Computed values

formula & symmetry & case & functional & remark & result \\
\hline
Ta(110) with 0.8 F per nm² on its terrace & - & etch step *TaOF + *F → TaOF2(g) (the Ta is an adatom, and takes F from the terrace), 1.23 nm² cell & rev-vdW-DF2//r2SCAN+rVV10 & not checked against measurements; its electronic state is in doubt & reaction energy, final state the adsorbed product in its most stable form found 0.20 eV \\
fluorinated bixbyite In2O3(111), with 3.4 F per nm² & - & ligand transfer F* + Al(CH3)3 → CH3* + AlF(CH3)2, which hands CH3 to a top In atom (originally bonded to 3 O and 3 F; already with 1 CH3 in place of as many F), 1.78 nm² cell & HSE06-D3(BJ)//r2SCAN+rVV10 & not checked against measurements; other bonds change too & ΔE (separated reactants → separated products) -0.30 eV; reaction energy with products still adsorbed, relative to the separated reactants -2.89 eV; E$_{des}$ of the gaseous product 2.59 eV \\
cubic zinc sulphide & - & Pb dopant on a Zn site, charge 0, atom: S with 3 Zn at 2.31 Å and 1 Pb at 2.74 Å, 2.7 Å from the defect & HSE06 ΔSCF on r2SCAN geometries & such values missed their lab check, which had only other elements & binding-energy shift of the S 2p photoemission peak from its position in the defect-free material -0.51 eV \\
gas-phase dissociation IrCp(vtms) → Ir(vtms) + Cp & - & vtms: vinyltrimethylsilane & B2GP-PLYP-D3(BJ)//ωB97X-D3(BJ) & not checked against measurements & bond cleavage energy at 0 K 4.46 eV \\
bilayer of BiTeBr (Te-Bi-Br from the bottom) in AbC BaC stacking & - & sites lettered from the bottom, anions in capitals & optB86b-vdW & not checked against measurements & calculated VBM–CBM gap 1.01 eV \\
Cl elimination from adsorbed NbCl$_{5}$ to adsorbed NbCl$_{4}$ on Si-terminated NbSi$_{2}$(10$\bar{1}$2) already carrying 7.8 Cl/nm² & - & 1.53 nm² cell & r2SCAN+rVV10//rev-vdW-DF2 & the same calculation in rev-vdW-DF2 missed its lab check on clean surfaces' barriers; the layer has a lower arrangement that the search missed; the saddle has no imaginary mode on a rigid slab; the surface itself rearranges; the layer rearranges into a higher form than its reference, and a lower one may exist & apparent activation barrier, referenced to the gas-phase reactant 2.03 eV \\
the first transition state in the aqueous cleavage of the Sc-N bond of Sc(OH)F(H2O)-NHSc(OH)2(H2O) (a cluster model of ScN) by HF & - & 3 further explicit waters, etchant at 1 mol/L, a path on which the metal first binds the new group; at this point: Sc-F forms & B3LYP-D4/C-PCM & - & Sc–N distance to the leaving group 2.207 Å; absolute value of the imaginary frequency 127 cm-1; forming Sc–F bond distance 2.762 Å; angle of the bond being formed to the leaving-group bond 77 ° \\
amorphous In-Zn mixed oxide with a molar In-to-Zn ratio of 1:2 & - & O atom (bonded to 2 In and 2 Zn; 3.30 Å from the defect) at an O vacancy (charge 0; the missing O was bonded to 2 In and 2 Zn; nearest metals In at 1.5 Å, Zn at 1.9 Å, Zn at 2.4 Å, In at 2.5 Å and Zn at 2.9 Å) & DFT-r2SCAN & not checked against measurements; a learned potential made the glass; includes a lasting rearrangement of the glass; with the core hole its sign may differ & initial-state O 1s core-level shift (CLS) from the mean O binding energy in the defect-free film -0.42 eV; initial-state O 1s core-level binding energy shift relative to the same atom in the defect-free structure -0.27 eV \\
gaseous Cu(acac)2 & - & name: bis(acetylacetonato)copper & G0W0@ωB97X-D3(BJ)//ωB97X-D3(BJ) & not checked against measurements & binding energy of occupied level 1, counted from the highest, with levels of like energy grouped 8.4 eV; binding energy of occupied level 2, counted from the highest, with levels of like energy grouped 8.6 eV; binding energy of occupied level 3, counted from the highest, with levels of like energy grouped 8.7 eV; binding energy of occupied level 4, counted from the highest, with levels of like energy grouped 9.5 eV; binding energy of occupied level 5, counted from the highest, with levels of like energy grouped 9.9 eV; binding energy of occupied level 6, counted from the highest, with levels of like energy grouped 10.2 eV \\
amorphous Zr2Al2O7 & - & one H2 molecule, at one cell's bottleneck, in a ring of 2 Al, 3 Zr and 5 O atoms, centred 1.23 Å from the nearest atom of the undisturbed glass, closest contact H to O 1.71 Å, at the transition state & r2SCAN+rVV10 & a learned potential made the glass; bonds of the glass change; for the intact gas, which may also react with the glass; one of the path's saddles is unconfirmed, so the barrier may be too low; a lower path may be missing & harmonic vibrational frequency of the guest's highest mode with the glass atoms frozen 4070 cm-1; 2nd highest harmonic normal-mode frequency of the gas species with the glass network fixed 1140 cm-1; harmonic vibrational frequency of the guest's 3rd highest mode with the glass atoms frozen 930 cm-1; 4th highest harmonic frequency from the guest-only partial Hessian 690 cm-1; 5th highest harmonic frequency from the guest-only partial Hessian 470 cm-1 \\
α-cristobalite SiO$_{2}$(101) with 4.9 OCH$_{3}$ per 100 Å² & - & etch step (*O)3Si(OCH3) + HF(g) + HF(g) → (*O)2SiF(OCH3) + *OH + HF(g) (HF breaking the Si-O back bond, with a second HF as the proton's relay), 1.63 nm² cell & transition-state theory on rev-vdW-DF2//r2SCAN+rVV10 & r2SCAN+rVV10 missed its lab check on barriers; the products lie above the transition state & decadic logarithm of the barrier-crossing rate constant in s⁻¹ from the adsorbed state at 25 °C -6.8; decadic logarithm of the barrier-crossing rate constant in s⁻¹ from the adsorbed state at 250 °C 0.8; decadic logarithm of the barrier-crossing rate constant in s⁻¹ from the adsorbed state at 600 °C 4.7 \\
bare (10$\bar{1}$0) face of AlN & - & C atom (bonded to H, 2 C and Co; one of 5 alike) of intact adsorbed CoCp(CO)2, coverage 1.08 per nm² & PBEsol ΔSCF on r2SCAN+rVV10 geometries & its lab check passed, but had no case like this & C 1s binding energy (referenced to the vacuum level of the adsorbate-free surface, calibrated to one measured line) 290.17 eV \\
indium(III) phosphide (InP) & F$\bar{4}$3m & bismuth on the phosphorus sublattice at the In-core 90° Shockley partial dislocation, Burgers vector 1/6⟨112⟩, line along ⟨110⟩, glide plane (111), core structure: glide set, with the double-period reconstruction, one defect per 16.7 Å of line & HSE06 on r2SCAN geometries & not checked against measurements & most stable charge state at the dislocation core with the Fermi level 64% of the way up the gap 2 e; stable q (bulk site, E$_{F}$ 64% of the way from VBM to CBM) 0.00 e \\
vacant Al site near the interface of SiO$_{2}$ on both polar faces of Al$_{0.25}$Ga$_{0.75}$N & - & 3.1 Å into the Al0.25Ga0.75N from interface 1, the metal face, (0001), of Al0.25Ga0.75N against SiO2, at a site bonded to 4 N, Fermi level at the VBM of Al0.25Ga0.75N, against fcc Al & HISS & one site in one model; not converged with the cell's size; a hybrid's energy for a metal is a doubtful reference; not checked against measurements & formation energy for a defect charge of -2 13.27 eV \\
the second intermediate in the aqueous cleavage of the Si-N bond of SiF2-NH in the ring SiF2NH(SiH2NH)3 (a cluster model of silicon nitride) by acid hydrolysis with H3O⁺ & - & 3 further explicit waters, etchant at 1 mol/L, associative path; at this point: adduct & ωB97M-V/SMD//B3LYP-D4 & - & Wiberg bond index of the Si–N bond to the leaving group 0.53; IAO partial charge of the central Si 1.90 e; IAO-derived partial atomic charge on the N being displaced -0.96 e; Wiberg bond index of the newly formed Si–O bond 0.76 \\
amorphous InGaZnO_x (In/Ga/Zn molar ratio 3/2/1) & - & Ga atom (bonded to 4 O; 3.27 Å from the defect) at an O vacancy with one H 2.8 Å away (charge -1; as H on metal; the missing O was bonded to 4 In; the metals nearest to the vacant site are In at 1.7 Å, In at 2.0 Å, In at 2.2 Å, In at 2.4 Å and Ga at 3.4 Å) & HSE06 on r2SCAN geometries & such values missed their lab check; a learned potential made the glass; it may ionize in a larger cell; metals trap two of the electrons, and in HSE06 such forms are almost never as stable as charge +1 & C_Q(⁷¹Ga) 12.2 MHz \\
Pt(111)-(2×2) with 0.25 ML of O in fcc sites & - & surface Pt atom (bonded to 9 Pt, and to C of the adsorbate; 1.1 Å below the adsorbate-free surface's top heavy atom) beside the adsorbed product of the step Ru(dmbd)(CO)3 → Ru(dmbd)(CO)2* + CO* (dmbd = 2,3-dimethylbutadiene), coverage 0.94 per nm² & RPBE ΔSCF on r2SCAN+rVV10 geometries & its lab check passed, but had no case like this; the program warned about the relaxation's electronic state; the product may have lower forms & Pt 4f7/2 binding energy (referenced to the Fermi level, calibrated to one measured line) 72.22 eV; Pt 4f7/2 binding energy shift relative to the substrate peak 1.16 eV \\
amorphous In-Ga-Zn oxide (In:Ga:Zn = 1:2:1) & - & Ga atom (neighbours O at 1.83, 1.89 and 1.90 Å; H at 1.58 Å; nearest metal Zn at 3.04 Å; 1.58 Å from the defect) at an O vacancy holding one H (charge 0; as H on metal; the missing O was bonded to 2 Ga and 1 Zn; nearest metals Ga at 1.7 Å, Ga at 1.9 Å, Zn at 2.6 Å, Ga at 3.0 Å and Ga at 3.2 Å) & DFT-r2SCAN & not checked against measurements; a learned potential made the glass; it may ionize in a larger cell; this method's Ga and In couplings were 30 to 70% too small in two measured radicals; the isotropic part lacks core polarization; this form is never the stable one in HSE06 & isotropic ⁶⁹Ga hyperfine interaction A$_{iso}$ 574 MHz; ⁶⁹Ga hyperfine tensor principal component with the smallest absolute value 555 MHz; intermediate-magnitude ⁶⁹Ga A-tensor principal component 556 MHz; principal ⁶⁹Ga hyperfine coupling constant of largest magnitude 611 MHz \\
amorphous Ga$_{2}$O$_{3}$ & - & O atom (neighbours Ga at 1.85 Å (which has 5 O), Ga at 1.90 Å (5 O), Ga at 1.94 Å (4 O); 2.62 Å from the defect) at interstitial H (charge -1; as H on metal; nearest metals Ga at 1.7 Å, Ga at 1.8 Å, Ga at 2.6 Å, Ga at 2.9 Å and Ga at 3.2 Å) & LAK on r2SCAN geometries & such values missed their lab check; a learned potential made the glass; usually not the lowest form at this charge & ¹⁷O quadrupolar coupling constant C_Q 4.70 MHz; quadrupolar asymmetry 0.64 \\
a-InGaZnO$_{4}$ surface at a coverage of 6.9 OH/nm² & - & band of the O-H stretch of OH bonded to Al (one mode per cell) at the reacting site after the step O-AlMe(OiPr)* + H2O → O-Al(OH)(OiPr)* + CH4 (earlier: AlMe2(OiPr) monomer binds at O-H and loses Me as CH4), 1.2 nm² cell & rev-vdW-DF2 & such values missed their lab check in r2SCAN+rVV10; one small patch, and a learned potential made the glass; the product may have lower forms & band position (harmonic approximation) 3779 cm-1 \\
solution-phase hydrolysis, assisted by acetic acid, of the Si-N bond of SiF$_{3}$-N(SiH$_{3}$)$_{2}$ as a cluster model of silicon nitride & - & 3 further explicit waters, etchant at 1 mol/L, associative path & r2SCAN-D4/SMD//B3LYP-D4 & this method missed its lab check; in ωB97M-V/SMD it lies below a neighboring minimum, so is no barrier from that side & free energy of the hydrogen-transfer transition state TS2 with respect to the isolated reactants at 25 °C -2.5 kJ mol⁻¹ \\
Al(CH$_{3}$)I$_{2}$* → AlI$_{2}$* + CH$_{3}$* on the Al/Cu-terminated η2-CuAl(001) surface, indexed with b < c < a & - & - & harmonic transition-state theory on rev-vdW-DF2 & this method missed its lab check on barriers & log₁₀ of the forward rate constant k$_{f}$ (s⁻¹) at 200 °C 6.1; log₁₀ of the forward rate constant k$_{f}$ (s⁻¹) at 300 °C 7.2; log₁₀ of the forward rate constant k$_{f}$ (s⁻¹) at 400 °C 8.0; log10(k$_{rev}$/s⁻¹) at 300 °C, per site at unit coverages 8.5; log10 of the reaction probability per gas-surface collision at 300 °C 0.0 \\
amorphous In-Zn mixed oxide with a molar In-to-Zn ratio of 5:1 & - & O atom (bonded to 3 In at 2.10 to 2.15 Å), defect-free, quenched sample 7 & LAK on r2SCAN geometries & such values missed their lab check; a learned potential made the glass & ¹⁷O quadrupolar coupling constant C_Q 2.56 MHz \\
amorphous Ga-Zn oxide (Ga:Zn = 1:2) & - & Zn atom (bonded to 4 O; 3.97 Å from the defect) at an O vacancy holding one H (charge -1; as H on metal; the missing O was bonded to 1 Ga and 2 Zn; nearest metals Zn at 1.4 Å, Ga at 1.6 Å, Zn at 2.3 Å, Zn at 3.2 Å and Zn at 3.3 Å) & DFT-r2SCAN & such values missed their lab check; a learned potential made the glass; metals trap two of the electrons, and in HSE06 such forms are almost never as stable as charge +1 & ⁶⁷Zn quadrupolar coupling constant C_Q 21.4 MHz; quadrupolar asymmetry 0.29 \\
fluorine-doped cubic SrTiO$_{3}$ (space group Pm-3m), 1.23% O-site substitution, 6.2×10²⁰ cm⁻³ & - & periodic array of neutral dopants, at the undoped r2SCAN lattice, no spin-orbit coupling & LAK on r2SCAN geometries & not checked against measurements; forms that distort the whole host were lower & ε$_{F}$ − ε$_{c}$ for the undoped host with a jellium background at matched electron concentration 0.109 eV \\
SiF$_{4}$ adsorbed on GaN(0001) with OH on 3/4 of the top Ga atoms and H$_{2}$O on the remaining 1/4 & - & coverage 0.95 per nm², intact & r2SCAN+rVV10 & the slab has an unscreened polarization field; the surface is metastable, as it has a lower form; a bond of the surface opens & sum of the net atomic Bader charges over the adsorbate -0.06 e; vacuum level shift ΔE$_{vac}$ due to adsorption 1.03 eV \\
a shorted capacitor of tetragonal (P4mm) PbZr0.5Ti0.5O3 (001) between Rh-ended RhAl(001) electrodes & - & 16 cation planes thick, ending in (Zr,Ti)O2 below and PbO above, ordered alloy, CsCl-type RhAl strained to fit the film, abrupt single-domain model, polarized away from the top interface & RPBE on r2SCAN+rVV10 geometries & not checked against measurements; the electrode is strained by up to 5.2%; a band edge is near the Fermi level in r2SCAN+rVV10, so carriers may spill into the film & E$_{⊥}$ in the film (normal to the film plane, negative if opposing P) -4.9 MV/cm \\
CdTe (F-43m) with Cl on 6.25% of the Te sites (9.0×10²⁰ cm⁻³) & - & periodic array of neutral dopants, at the undoped r2SCAN+rVV10 lattice, no spin-orbit coupling & TASK on r2SCAN geometries & not checked against measurements & spectral weight of the band crossing E$_{F}$ after unfolding 68 %; contribution of chlorine orbitals to the band on the Fermi surface (FS) 3.7 %; band weight on replaced host atom (undoped, at FS) 2.7 % \\
subsurface F_i at the Si/Ti-terminated C54-TiSi$_{2}$(131) surface & - & axes a < b < c, the most weakly bound atom of an adsorbed layer of 9.5 F atoms/nm² (7 per cell), with the others left on the surface, most stable site up to 2.15 Å deep & RPBE on rescaled rev-vdW-DF2 geometries & the same calculation in rev-vdW-DF2 missed its lab check on pure metals; metastable, as a structure with a displaced host atom lies over 1 eV lower; reference state: metastable, as a structure with a displaced host atom lies lower & E − E(F on surface) 3.33 eV \\
InAl$_{3}$As$_{4}$ & P$\bar{4}$3m & Si interstitial, an ordered alloy, in the growth that favours it most, with chemical potentials relative to the elements of 0 eV for Si & r2SCAN with HSE06 band edges & a lower state may be missing; the guest may have taken a host atom's site; an unsure finite-size correction; not checked against measurements & formation energy at the VBM for charge state +4 1.23 eV \\
amorphous InGaZnO_x (In/Ga/Zn molar ratio 1/1/4) & - & O atom (bonded to 1 In and 3 Zn; 3.27 Å from the defect) at interstitial H (charge +1; as a hydroxyl; nearest metals Zn at 2.4 Å, Zn at 2.4 Å, Zn at 2.4 Å, Zn at 2.6 Å and In at 2.7 Å) & DFT-r2SCAN & such values missed their lab check; a learned potential made the glass; includes a lasting rearrangement of the glass & ¹⁷O quadrupolar coupling constant C_Q 3.28 MHz; quadrupolar asymmetry 0.59 \\
4H-silicon carbide & P6$_{3}$mc & defect pair of a Cl dopant on a C site and a N interstitial, 4H polytype, charge -1, spin 1/2, on the hexagonal site of C, about Cs symmetry, nucleus: Si with 3 C at 1.90 Å, 1 Cl at 1.94 Å and 3 Si at 2.51 Å, with the most spin & DD-PBE0 on HSE06 geometries & the isotropic part lacks core polarization & Si-29 contact hyperfine constant -362 MHz; anisotropic ²⁹Si hyperfine constant b (A∥ = a + 2b) -27.7 MHz \\